First-principles data

Q: What does HSE06 on r2SCAN geometries give for a Zn atom (bonded to 4 O; 2.70 Å from the defect) at interstitial H (charge -1; as a hydroxyl; nearest metals Zn at 2.7 Å, In at 2.8 Å, Ga at 2.8 Å, In at 3.0 Å and Zn at 3.1 Å) in amorphous InGaZnO4 of low density (5.24 g/cm³) (remark: such values missed their lab check; a learned potential made the glass; metals trap two of the electrons, and in HSE06 such forms are almost never as stable as charge +1; includes a lasting rearrangement of the glass)?
A: The electric quadrupole interaction constant C_Q(⁶⁷Zn) is 27.6 MHz.

Q: What does HSE06 on r2SCAN geometries give for a Zn atom (bonded to 3 O at 1.82 to 1.94 Å) in non-crystalline In–Ga–Zn oxide with [In]:[Ga]:[Zn] = 4:1:1 (no defects, quench #2) (remark: such values missed their lab check; a learned potential made the glass)?
A: The electric quadrupole interaction constant C_Q(⁶⁷Zn) is 57.7 MHz.

Q: What does LAK on r2SCAN geometries give for a Zn atom (bonded to 4 O at 1.93 to 2.01 Å) in amorphous gallium zinc oxide with an atomic Ga:Zn ratio of 1:2 (no defects, quench #1) (remark: such values missed their lab check; a learned potential made the glass)?
A: The electric quadrupole interaction constant C_Q(⁶⁷Zn) is 25.3 MHz.

Q: What does HSE06 on r2SCAN geometries give for a Zn atom (bonded to 4 O; 2.32 Å from the defect) at interstitial H (charge +1; as a hydroxyl; nearest metals Zn at 2.3 Å, Zn at 2.5 Å, In at 2.7 Å, Zn at 2.7 Å and In at 2.9 Å) in amorphous indium zinc oxide with an atomic In:Zn ratio of 1:1 (remark: such values missed their lab check; a learned potential made the glass; includes a lasting rearrangement of the glass)?
A: The electric quadrupole interaction constant C_Q(⁶⁷Zn) is 24.8 MHz.

Q: What does LAK on r2SCAN geometries give for a Zn atom (bonded to 4 O; 4.00 Å from the defect) at interstitial H (charge -1; as H on metal; nearest metals In at 1.9 Å, In at 1.9 Å, In at 3.1 Å, Zn at 3.1 Å and Zn at 3.2 Å) in amorphous indium zinc oxide with an atomic In:Zn ratio of 1:2 (remark: such values missed their lab check; a learned potential made the glass; usually not the lowest form at this charge)?
A: The electric quadrupole interaction constant C_Q(⁶⁷Zn) is -15.5 MHz.

Task: estimate the LAK on r2SCAN geometries result for a Zn atom (bonded to 6 O; 3.91 Å from the defect) at an O vacancy holding one H (charge -1; as H on metal; the missing O was bonded to 1 In and 2 Zn; nearest metals Zn at 1.6 Å, Zn at 1.9 Å, In at 2.0 Å, Zn at 3.0 Å and Zn at 3.1 Å) in non-crystalline In–Ga–Zn oxide with [In]:[Ga]:[Zn] = 1:1:2 (remark: such values missed their lab check; a learned potential made the glass; it may ionize in a larger cell; metals trap two of the electrons, and in HSE06 such forms are almost never as stable as charge +1).
Answer: electric quadrupole interaction constant C_Q(⁶⁷Zn) -17.0 MHz

Task: estimate the LAK on r2SCAN geometries result for a Zn atom (bonded to 4 O; 3.61 Å from the defect) at interstitial H (charge -1; as H on metal; nearest metals Zn at 1.7 Å, In at 2.0 Å, Ga at 2.9 Å, Zn at 2.9 Å and Zn at 3.2 Å) in amorphous In-Ga-Zn oxide (In:Ga:Zn = 3:1:2) (remark: such values missed their lab check; a learned potential made the glass; usually not the lowest form at this charge).
Answer: electric quadrupole interaction constant C_Q(⁶⁷Zn) -25.7 MHz

Task: estimate the r2SCAN meta-GGA result for a Zn atom (bonded to 4 O; to 3 O without the defect; 2.38 Å from the defect) at interstitial H (charge -1; as a hydroxyl; nearest metals Zn at 2.4 Å, Ga at 2.5 Å, In at 2.7 Å, In at 2.7 Å and In at 2.7 Å) in non-crystalline In–Ga–Zn oxide with [In]:[Ga]:[Zn] = 2:1:3 (remark: such values missed their lab check; a learned potential made the glass; metals trap two of the electrons, and in HSE06 such forms are almost never as stable as charge +1; includes a lasting rearrangement of the glass).
Answer: electric quadrupole interaction constant C_Q(⁶⁷Zn) -12.8 MHz and EFG tensor asymmetry 0.66

Task: estimate the LAK on r2SCAN geometries result for a Zn atom (bonded to 5 O; 3.66 Å from the defect) at interstitial H (charge -1; as H on metal; nearest metals Zn at 1.6 Å, Zn at 1.7 Å, Zn at 2.2 Å, Zn at 2.8 Å and Zn at 3.2 Å) in amorphous gallium zinc oxide with an atomic Ga:Zn ratio of 1:5 (remark: such values missed their lab check; a learned potential made the glass; usually not the lowest form at this charge; includes a lasting rearrangement of the glass).
Answer: electric quadrupole interaction constant C_Q(⁶⁷Zn) -18.9 MHz

Q: What does r2SCAN meta-GGA give for a Zn atom (bonded to 4 O; 3.11 Å from the defect) at interstitial H (charge -1; as a hydroxyl; nearest metals Zn at 2.0 Å, Zn at 2.2 Å, Zn at 2.6 Å, In at 2.6 Å and Zn at 2.7 Å) in amorphous indium zinc oxide with an atomic In:Zn ratio of 1:3 (remark: such values missed their lab check; a learned potential made the glass; it may ionize in a larger cell; metals trap two of the electrons, and in HSE06 such forms are almost never as stable as charge +1)?
A: The electric quadrupole interaction constant C_Q(⁶⁷Zn) is -11.6 MHz and the EFG tensor asymmetry is 0.71.

Task: estimate the LAK on r2SCAN geometries result for a Zn atom (bonded to 4 O; 3.24 Å from the defect) at an O vacancy holding one H (charge -1; as H on metal; the missing O was bonded to 1 Ga and 3 Zn; nearest metals Ga at 1.5 Å, Zn at 1.7 Å, Zn at 1.8 Å, Zn at 2.0 Å and Ga at 3.3 Å) in amorphous gallium zinc oxide with an atomic Ga:Zn ratio of 1:1 (remark: such values missed their lab check; a learned potential made the glass; metals trap two of the electrons, and in HSE06 such forms are almost never as stable as charge +1).
Answer: electric quadrupole interaction constant C_Q(⁶⁷Zn) -31.7 MHz

Q: What does r2SCAN with semicore states give for a Zn atom (bonded to 4 O at 1.91 to 2.10 Å) (the higher in coupling of 2 such) in non-crystalline In–Ga–Zn oxide with [In]:[Ga]:[Zn] = 5:1:6 (no defects, quench #3) (remark: such values missed their lab check; a learned potential made the glass)?
A: The electric quadrupole interaction constant C_Q(⁶⁷Zn) is 26.7 MHz.